Computed values

r²SCAN predicts that a Se dopant on an O site (Se_O) in m-hafnium(IV) oxide (O site with 4 Hf ligands, mean bond length 2.20 Å, net spin moment 1 μB when the charge is +5 and 0 μB when it is +4) (remark: it has rearranged away from the named sites; one charge is never the lowest (negative U); an unsure charge correction; one charge would lose its carrier to a band; the host also self-traps holes; such barriers missed their lab check, and real ones can be far lower) has a classical hole capture barrier at charge +4 from the configuration coordinate diagram of 0.52 eV.
r2SCAN+rVV10 gives MeOH adsorbed on Si(100)-(2×1), with one OH and one H on each dimer, and every OH on the same side of the row (molecularly adsorbed at 0.85 per nm²) (remark: not checked against measurements) an E_slab+ads − E_slab − E_ads,free of -0.76 eV.
LDA on PBEsol geometries predicts that randomly placed Al vacancies in TiAl (P4/mmm) (11.8 per 100 lattice sites, or 24% of the Al sites) (remark: the lattice partly rebuilt itself on relaxing; a cell changed shape, which a film might not allow) has an electronic density of states at the Fermi energy, N(EF) of 0.98 states/(eV atom).
r²SCAN predicts that an In atom (bonded to 6 O at 2.05 to 2.25 Å) in amorphous InGaZnO4 (cooled at 3 K/ps) (defect-free, quenched sample 4) (remark: such values missed their lab check, which had only other elements; a learned potential made the glass) has a ¹¹⁵In quadrupolar coupling constant C_Q of 168 MHz and an EFG tensor asymmetry of 0.57.
LC-ωPBE-D3(BJ)/SMD//B3LYP-D4 gives the aqueous reaction of water with the SiGe model cluster SiH(OH)2-GeH3 that breaks the Si–Ge bond (pure water, 3 explicit water molecules added, via the associative pathway) (remark: this method missed its lab check; the change with temperature is unreliable; a lower path may exist; ωB97M-V's barriers for Ge and SiGe are far above those from measured etch rates) a common logarithm of the transition-state theory (TST) rate per bond per second in pure water at 80 °C of -1.9 and a common logarithm of the transition-state theory (TST) rate per bond per second in pure water at 160 °C of -0.4.
r2SCAN+rVV10 gives polar orthorhombic (Pca21) Hf0.5Zr0.5O2 with Y on 6.25% of the cation sites and compensating vacancies on 1.56% of the O sites ((111) film at +2% biaxial strain, one quasi-random Hf15Zr15Y2O63 cell) an average Born effective charge of Y of 3.96 e, an average Born effective charge of Hf of 5.22 e, an average Born effective charge of Zr of 5.29 e and an average Born effective charge of O of -2.63 e.
HISS predicts that O vacancy with added S near the amorphous Al2O3/amorphous InGaZnO4 interface (0.4 angstroms inside the Al2O3 (amorphous) from interface 2) (remark: one site in one model; includes a wider rearrangement of the stack; an unsure charge correction; a lower structure may be missing; its depth differs with its charge; not checked against measurements) has a dissociation energy for release of a free S atom, EF = E_VBM of a-InGaZnO4 of 6.35 eV and a binding energy of S relative to a free S atom (positive if bound), Fermi level at midgap of amorphous InGaZnO4 of 2.80 eV.
rev-vdW-DF2 gives decomposition of adsorbed CCHC(CC)CHCHCC to adsorbed CCHCCHCHCC and adsorbed C2 on Ru(0001) with 7.9 preadsorbed O atoms per nm² (surface cell area 1.02 nm²) (remark: not checked against measurements; the layer rearranges into a higher form than its reference, and a lower one may exist) a reaction energy for separately adsorbed reactants and products of 0.74 eV.
r2SCAN+rVV10 predicts that MeSO3H adsorbed on Mo(110), with half a layer of O in threefold hollows (2×1) (coverage 0.89 per nm², intact) (remark: at best metastable, as a reacted form is lower in r2SCAN+rVV10) has a d_min(O_ads-Mo_surf) of 2.23 angstrom, a closest H···O hydrogen-bonding contact from adsorbate O-H to the acceptor O of 1.48 angstrom, a largest Δd(O-H) on adsorption of 0.073 angstrom and a largest Δd(S-O) on adsorption of -0.069 angstrom.
r2SCAN+rVV10//rev-vdW-DF2 predicts that the reaction Mo((CH3)3CN)(N(CH3)2)* → Mo(N(CH3)2)* + (CH3)3CN* on Si-terminated tetragonal MoSi2(112) (remark: the same calculation in rev-vdW-DF2 missed its lab check; an earlier saddle may be higher; the saddle is mainly another motion than the bond's breaking) has an activation energy (Ea) relative to the adsorbed reactant state of 1.47 eV.
LC-ωPBE-D3(BJ)/SMD//B3LYP-D4 with no outer waters and a literature proton hydration energy gives the aqueous half-reaction [MoCl3(OH)(H2O)2] + e⁻ ⇌ [MoCl3(OH)(H2O)2]⁻ (remark: the same calculation in ωB97M-V/SMD missed its lab check; the method's mean absolute error on like measurements is 0.44 V) a standard half-cell reduction potential versus SHE of 0.18 V.
r2SCAN on r2SCAN+rVV10 geometries gives a slab model of the orthorhombic Pca21 Hf0.5Zr0.5O2 (011) surface (free-standing, 8 cation layers) (polar axis c, Hf and Zr in alternate planes, with 1 × (O²⁻ added on the positive face and O²⁻ taken off on the negative face) per 37 Å² cell) (remark: not checked against measurements; includes the effect of the field from its faces' net charge; it may have no barrier to the lower form; only metastable) a surface excess energy per unit area relative to the parent crystal, averaged over both sides of 1.791 J/m² and a ΔE vs. bulk monoclinic (P21/c) of 578.3 meV per cation.
ωB97M-V//r2SCAN+rVV10 predicts that the reaction Ru(acac)2(CO)2 → Ru(acac)2(CO)* + CO (Ru(acac)2(CO)2 = bis(acetylacetonato)dicarbonylruthenium) at a full inhibitor layer of acetic acid (bound by AcOH + OH* → C2H3O2* + H2O; 3.4 per nm²) on amorphous SiO2 with 4.1 OH per nm² (1.45 nm² cell) (remark: not checked against measurements; one patch of a glass that a learned potential made; the slab has a lower form) has an E(adsorbed products) − E(separated reactants) of 0.33 eV.
HSE gives the B self-interstitial (B_i) in cubic boron nitride (BN) (F-43m) (charge +2, spin 1/2, about C3v symmetry, nucleus: B with 3 N at 1.48 Å and 3 B at 1.72 Å, part of the defect and with the most spin) (remark: this charge is never the stable one; in a test radical the isotropic part was over 25% off the all-electron value) a smallest-magnitude ¹¹B A-tensor principal component of 7.79 MHz, a principal ¹¹B hyperfine coupling constant with the second-largest absolute value of 7.79 MHz, a largest-magnitude principal value of the ¹¹B hyperfine tensor of 165 MHz and a core-polarization contribution to the ¹¹B isotropic hyperfine coupling constant of -82.7 MHz.
G0W0@r2SCAN + r2SCAN relaxation energies gives a Pd dopant on a C site (Pd_C) in 3C-carborundum (F-43m) (remark: less sure for a partly filled d or f shell; not converged with the cell's size; not checked against measurements) a (+2/+1) charge transition level above the VBM of 1.75 eV and a (+1/0) charge transition level above the VBM of 2.12 eV.
rev-vdW-DF2 with HSE06 band edges predicts that a W dopant on a Ga site (W_Ga) in CuAu-I GaAlAs2 (ordered alloy, elemental reference states for all atomic chemical potentials) (remark: not checked against measurements) has an energy of defect formation with the Fermi level at the gap centre of 3.68 eV and a ground-state defect charge for EF − EV = Eg/2 of 1 e.